First-principles data

At the PET-OMAD-S (machine-learned potential) level, a Rb(i)[0] center in CaLi2RbSe4 (space group Cm) (32-site supercell, all Δμ = 0 relative to the elemental phases) shows an energy of formation of 0.19 eV. At the GGA-PBEsol level, the (11-20) surface plane of Al3PAs2 (space group P3m1) (4.0 Å thick) shows an electron affinity χ of 3.82 eV. According to GGA-PBE, the (11-20) surface plane of ZnGeCSe (space group R3m) (3.5 Å thick) has an ionisation energy of 5.16 eV. According to RPBE, the (010) surface of ZrTiSi4 (space group Amm2) (5.4 Å film) has a WF of 4.27 eV. According to DFT-LDA, the (10-10) surface of Ge3C (space group P63mc) (6.2 Å film) has a WF of 4.76 eV. According to DFT-LDA, the (110) surface plane of CsCl-type AgLi (4.4 Å thick) (remark: doubtful: it includes the strain energy of another functional's geometry) has a γ_surf of 0.78 J/m2. At the PBE0@PBE level, the (001) surface plane of rocksalt lead(II) selenide (15.5 Å thick) shows an electron affinity χ of 3.41 eV. In experiments on PbSe (Fm-3m), the electron affinity is 4.2 eV. At the GGA-PBE level, the (110) surface of Mg2CdZnO4 (space group P4mm) (6.6 Å film) (remark: doubtful: it includes the strain energy of another functional's geometry) shows a γ_surf of 0.62 J/m2. At the PET-OMat-S (machine-learned potential) level, the (001) surface plane of B11 CuTi (11.8 Å thick) shows a γ_surf of 2.38 J/m2. At the WC level, the (0001) surface plane of A-type lanthanum(III) oxide (12.1 Å thick) shows an ionisation energy of 5.42 eV. At the GGA-PBEsol level, SnCa4Sr2GeO2 (space group Cmmm) shows a heat of formation of -1.60 eV/atom. According to GGA-PBE, the (010) surface plane of zirconium germanate (space group Cmmm) (6.7 Å thick) (remark: doubtful: it includes the strain energy of another functional's geometry) has a γ_surf of 0.74 J/m2. At the GGA-PBE level, the (010) surface plane of scandium(III) selenide (space group Pnma) (5.7 Å thick) shows an average nearest-neighbor distance ⟨dNN⟩ of 2.615 Å, a distance between the top and bottom atomic planes of the slab of 6.342 Å and a minimum interatomic distance of 2.538 Å. According to DFT-LDA, CrGe2Se3 (space group Immm) has a cell volume per atom of 19.8 Å³ per atom. According to PET-OMat-S (machine-learned potential), a Ni(Zn) center in Al5Zn2 (space group C2/m) (substitution level 1/10) has a substitution energy of -0.75 eV. According to GGA-PBEsol, Hg substituting for In in InBP2 (space group R3m) (1 in 7) has a unit-cell parameter a of 3.585 Å, a cell parameter along the c axis of 18.98 Å, a mean dopant-site bond length (CN = 4) of 2.458 Å and a lattice volume change on a per-atom basis of -1.439 %. According to r²SCAN, the (10-10) surface plane of In5Mg (space group P-62m) (5.0 Å thick) (remark: doubtful: the k-mesh, or the interpolation on it, may be too coarse) has a near-Fermi-level density of states (DOS, window half-width ≈ 0.2 eV) of 0.696 states/eV per atom. At the DFT-LDA level, Si2GeC (space group P-4m2) (remark: doubtful: the cell and its end members may not have kept one structure) shows a mixing energy relative to SiGe and SiC in the F-43m structure of 409.6 meV per atom. At the GGA-PBEsol level, Ge2BiSbTeSe4 (space group Cm) shows a mean interatomic distance between tellurium and its 4 nearest neighbouring atoms of 2.963 Å and a mean interatomic distance between selenium and its 4 nearest neighbouring atoms of 2.826 Å. At the GGA-PBE level, the (010) surface plane of Lu2RbCsSe4 (space group C2/m) (6.3 Å thick) shows an average nearest-neighbor distance ⟨dNN⟩ of 2.939 Å, a distance between the top and bottom atomic planes of the slab of 5.506 Å and a minimum interatomic distance of 2.664 Å. According to GLLB-SC, ZnSiCS (space group R3m) has an electron effective mass of 0.34 m_0. According to PBE+D3, a Vac(Se)[0] center (site 2 of 3) in Ga2In2Se3Te (space group P3m1) (32-site supercell, all Δμ = 0 relative to the elemental phases) (remark: doubtful: it includes the strain energy of another functional's geometry) has an energy of formation of 2.93 eV. According to GGA-PBEsol, SnGe3 (space group P-4m2) has a near-Fermi-level density of states (DOS, window half-width ≈ 0.4 eV) of 0.068 states/eV per atom. At the DFT-LDA level, a (001)-oriented film of titania (t ≈ 9 Å, outermost O atoms replaced with S) shows an electron affinity χ of 5.33 eV.